According to ωB97M-V//ωB97X-D3(BJ), the gas-phase dissociation GeF4(OMe2)⁺ (in loosely held pieces) → GeF3(OMe2)⁺ + F (remark: not checked against measurements) has a dissociation energy D_0 of 2.19 eV.
At the HSE06 on r2SCAN+rVV10 geometries level, m-ZrO2 (space group P21/c) with substitutional Al at 3.12% and Sc at 3.12% of cation sites plus charge-compensating vacancies at 1.56% of O sites (stress-free, Zr30AlScO63 SQS supercell, one configuration) (remark: not checked against measurements) shows a theoretical VBM–CBM gap (counting any defect levels) of 5.2 eV.
According to r2SCAN + Boltzmann transport with a constant mean free path, LaPd2As2 in I4/mmm (r2SCAN structure) (remark: this method missed its lab check) has a weak-field ordinary Hall coefficient at 295 K with the magnetic field along the a axis of 4.07 ×10⁻¹⁰ m³/C, an ordinary weak-field Hall coefficient at 295 K with the field along the c axis (negative for electron-like carriers) of 2.11 ×10⁻¹⁰ m³/C and a 295 K ordinary Hall coeff. (low field, avg. over directions, − for electrons, + for holes) of 3.42 ×10⁻¹⁰ m³/C.
At the r2SCAN + Boltzmann transport level, thin melt-quenched SiC film on hcp Ru(11-20) (layer areal density 45 atoms/nm², average of 2 samples, 80 Å² in-plane cell) (remark: this method missed its lab check; a learned potential made the layer) shows a diffusivity of surface scattering, 1 - p (0 if perfectly specular) of 0.843, a dρ/d(1/t) per surface in the thick-film limit, averaged over transport directions of 6.49 μΩ cm nm, a thickness-normalised excess resistivity Δρ·d for one surface of a thick film, current in the [0001] direction of 3.51 μΩ cm nm and a thickness-normalised excess resistivity Δρ·d for one surface of a thick film, current in the [1-100] direction of 9.47 μΩ cm nm.
At the r2SCAN+rVV10 with PBEsol's Born charges and ε∞ level, perovskite-type BaZrO3 ((110) film at +2% biaxial strain, space group Ibam, pseudocubic axes a ≤ b, single domain at 0 K and fixed strain) (remark: not checked against measurements) shows a smallest eigenvalue of the static dielectric tensor of 45.2, an intermediate principal static dielectric constant of 63.0 and a static dielectric constant κ along the highest-permittivity principal axis of 89.0.
According to r2SCAN + spin-orbit coupling + Boltzmann transport with a constant relaxation time, BaMg4Ge3 in P4/mmm (r2SCAN structure) (remark: the same calculation in r2SCAN missed its lab check on Hall coefficients for a constant mean free path; its Fermi surface is small, so slight doping could change this greatly; the mean Hall coefficient's sign depends on the scattering that is assumed) has a weak-field ordinary Hall coefficient at 295 K with the magnetic field along the a axis of -59.5 ×10⁻¹⁰ m³/C, an ordinary weak-field Hall coefficient at 295 K with the field along the c axis (negative for electron-like carriers) of -118 ×10⁻¹⁰ m³/C and a 295 K ordinary Hall coeff. (low field, avg. over directions, − for electrons, + for holes) of -78.9 ×10⁻¹⁰ m³/C.
According to HSE06 ΔSCF on r2SCAN+rVV10 geometries, a surface Ga atom (bonded to 3 O, and to N of the adsorbate; 1.9 Å below the adsorbate-free surface's top heavy atom) beside intact adsorbed Ta(NMe2)5 on bare amorphous InGaZnO4 (coverage 0.86 per nm²) (remark: its lab check passed, but had no case like this; one small patch, and a learned potential made the glass; partly dissociated, with a bond stretched by over 18%; its calibration, in a metal, may not carry over; at best metastable, as a reacted form is lower; a bond of the surface opens) has a Ga 2p3/2 binding energy (referenced to the vacuum level of the adsorbate-free surface, calibrated to one measured line) of 1122.93 eV.
At the scalar-relativistic MP2 level, an isolated neutral He–Rh atom pair (lowest-lying state found, central collision (b = 0), energy in the centre-of-mass frame) (remark: not checked against measurements; less sure, as one determinant describes the pair poorly) shows a r_min at 3 eV of 1.273 Å.
At the B2GP-PLYP-D3(BJ)//ωB97X-D3(BJ) level, the gas-phase dissociative ionization e⁻ + Si(iPr)F3 → SiF3⁺ + iPr + 2 e⁻ (remark: not checked against measurements) shows a thermochemical threshold at 0 K of 13.04 eV.
According to r2SCAN+rVV10, a 4-atom Mg cluster on Cu(111) (lowest form found, unreacted with the surface) (remark: this method missed its lab check) has an energy gain per atom on clustering of isolated adatoms (positive if clustering is favourable) of -0.07 eV, a formation energy per atom relative to the bulk metal of -0.17 eV, an Eb = (E_slab + n E_atom − E_cluster/slab)/n of 1.99 eV and an energy to split into supported clusters of 2 and 2 atoms of 0.08 eV.
According to LC-ωPBE-D3(BJ)/SMD//B3LYP-D4, Si–C bond cleavage by aqueous OH⁻ in the low-k organosilicate cluster model SiF3-CH3 (3 extra explicit H2O, [etchant] = 1 M, associative pathway) (remark: this method missed its lab check) has a ΔG‡ at 25 °C (maximum rise in G from the reactants or any prior minimum) of 138.6 kJ mol⁻¹ and a lg(k/s⁻¹) per bond from Eyring theory at 25 °C and c(etchant) = 1 mol/L of -11.5.
At the r2SCAN+rVV10 level, monoclinic (P21/c) ZrO2 with Y on 3.12% of the cation sites, Sc on 3.12% of the cation sites and compensating vacancies on 1.56% of the O sites (stress-free, one quasi-random Zr30YScO63 cell) shows an effective coordination number (ECN) of O of 3.4 and a d_mean(O), bond length of 2.143 Å.
According to transition-state theory on rev-vdW-DF2//r2SCAN+rVV10 (no better than guessing on published processes), the initial uptake of bis(cyclopentadienyl)dihydridomolybdenum after the inhibitor aniline (100 Pa; a full layer wherever it stays) on TiN(100) (bare) versus OH-terminated a-SiO2 at 4.1 per nm² (10 Pa precursor partial pressure) (remark: this method missed its lab check on sticking probabilities; first steps on ideal surfaces, not a film's selectivity; one patch of a glass that a learned potential made; the slab has a lower form; this approach missed its lab check on selectivity; uptake on SiO2 may be too high; uptake on TiN(100) is rough) has a log₁₀ of the uptake selectivity ratio, TiN(100) over SiO2, at 350 °C of -32.5.
At the r2SCAN-D4//ωB97X-D3(BJ) level, the vapor-phase oxidative addition (OA) step Ni(CO)3 + HI → NiHI(CO)3 (remark: the same calculation in ωB97M-V missed its lab check on transition metals' reaction enthalpies; the path may end in a higher isomer of the product) shows a ΔrH(298 K) of -26.6 kJ mol⁻¹.
At the transition-state theory on ωB97M-V//r2SCAN+rVV10 level, the reaction O-H* + Ru(tmm)(CO)3 → O-Ru(CO)3(tmm·H)* (Ru(tmm)(CO)3 = tricarbonyl(trimethylenemethane)ruthenium) at a full inhibitor layer of pyridine (bound by pyridine + H* → C5H6N*; 1.4 per nm²), less one molecule per cell, on a-TiO2 (4.1 OH/nm²) (1.46 nm² supercell, gas pressure 10 Pa) (remark: not checked against measurements; one patch of a glass that a learned potential made; with estimated vibrations) shows an activation energy for reaction out of the adsorbed state from the Arrhenius equation at 250 °C of 1.10 eV, a log k (base 10, k in s⁻¹) for the surface reaction from the adsorbed state at 250 °C of 2.1, a lg(k_rev/s⁻¹), T = 250 °C of -0.2 and a log10(r_fwd / s⁻¹) per site at 250 °C, reverse reaction neglected of -5.7.
At the scalar-relativistic PBE0 level, an isolated neutral Ar–Ti atom pair (lowest electronic state found, relative to the separated-atom limit) (remark: not checked against measurements) shows an interaction energy ΔE_int at 3 Å of 0.148 eV.
At the PBEsol ΔSCF on r2SCAN+rVV10 geometries level, a surface O atom (bonded to 5 Al; 2.2 Å below the adsorbate-free surface's top heavy atom; one of 2 alike) beside reacted AlMe3 (split into CH3Al (on O) and 2 × CH3 (on Al)) on clean (0001) face of Al2O3 in the alpha phase (0.73 nm⁻² coverage) (remark: its lab check passed, but had no case like this; other products may be lower) shows an O 1s binding energy (referenced to the vacuum level of the adsorbate-free surface, calibrated to one measured line) of 535.84 eV and an O 1s BE shift from the substrate signal of 0.38 eV.
At the PBEsol + Boltzmann transport with a constant mean free path level, the Sr-In compound SrIn4 in I4/mmm, #139 (relaxed using the r2SCAN functional) (remark: the same calculation in r2SCAN missed its lab check; so anisotropic that a polycrystal's value can lie far from the mean) shows a weak-field ordinary Hall coefficient at 295 K with the magnetic field along the a axis of -2.28 ×10⁻¹⁰ m³/C, an ordinary weak-field Hall coefficient at 295 K with the field along the c axis (negative for electron-like carriers) of 10.7 ×10⁻¹⁰ m³/C and a 295 K ordinary Hall coeff. (low field, avg. over directions, − for electrons, + for holes) of 2.03 ×10⁻¹⁰ m³/C.
At the B2GP-PLYP-D3(BJ)//ωB97X-D3(BJ) level, the gas-phase ion-pair formation e⁻ + MoCpH2 → MoH2⁺ (rearranged) + Cp⁻ + e⁻ (remark: not checked against measurements) shows a thermochemical threshold at 0 K of 8.77 eV.
At the rev-vdW-DF2 level, the forward step Ni(CH3CH(CH3)NC(CH2)NCH(CH3)CH3)* → Ni* + CH3CH(CH3)NC(CH2)NCH(CH3)CH3* on the mixed Ni/Si-terminated NiSi(111) surface (remark: this method missed its lab check) shows an activation energy (Ea) relative to the adsorbed reactant state of 0.71 eV.
According to rev-vdW-DF2//r2SCAN+rVV10, the reaction HfCpCl3 → C5H4Cl3Hf* + H* (by C-H scission; HfCpCl3 = trichloro(cyclopentadienyl)hafnium) at a full inhibitor layer of acetylacetone (enol) (bound by Hacac → C5H7O2* + ½ H2; 2.7 per nm²) on W(110) (clean surface) (supercell area of 1.48 nm²) (remark: not checked against measurements) has an ETS relative to the separated reactants of 2.57 eV, an energy barrier with respect to the adsorbed state of 3.04 eV, a ΔE‡ shift of the TS level by the inhibitor (inhibited − uninhibited, best site on each) of 5.02 eV and a final-state energy with products adsorbed, relative to reactants at infinite separation of 1.80 eV.
At the transition-state theory on optB88-vdW//r2SCAN+rVV10 level, (1,3-cyclohexadiene)(p-cymene)ruthenium adsorbed on a full inhibitor layer of (dimethylamino)trimethylsilane (bound by SiMe3(NMe2) + H* → SiC3H9* + C2H7N; 2.8 per nm²) on a-SiO2 (4.1 OH/nm²) (supercell area of 1.45 nm²) (remark: not checked against measurements; one patch of a glass that a learned potential made; the slab has a lower form; with estimated vibrations) shows a log10 of the molecular desorption rate constant in s⁻¹ at 150 °C of 8.5, a log10 of the molecular desorption rate constant in s⁻¹ at 250 °C of 10.5 and a log10 of the molecular desorption rate constant in s⁻¹ at 350 °C of 11.8.
At the transition-state theory on optB88-vdW//r2SCAN+rVV10 level, the reaction RuO4 → RuO4* (in which the surface's Si-N bond parts) at a full inhibitor layer of hexafluoroacetylacetone (enol) (bound by Hhfac + NH2* → C5HO2F6* + NH3; 1.7 per nm²) on a-Si3N4 with 4.3 NH2/nm² and 4.3 NH/nm² (1.16 nm² supercell, gas pressure 10 Pa) (remark: not checked against measurements; a structure isn't fully relaxed; from a constrained structure, not a true saddle; its edge-sharing tetrahedra may be unusually reactive; one patch of a glass that a learned potential made; the final products' energy is unknown; the slab has a lower form; with estimated vibrations) shows a log10 of the net rate per site in s⁻¹ at 150 °C, ignoring competing reactions of -31.4, a log10 of the net rate per site in s⁻¹ at 250 °C, ignoring competing reactions of -25.3 and a log10 of the net rate per site in s⁻¹ at 350 °C, ignoring competing reactions of -21.0.
At the HSE06 level, Ar at an interstitial site (Ar_i) in CuAu-ordered Ga0.5Al0.5As in P-4m2, #115 (ordered alloy) shows an Ar–Al nearest-neighbour bond length for charge 0 of 2.55 Å.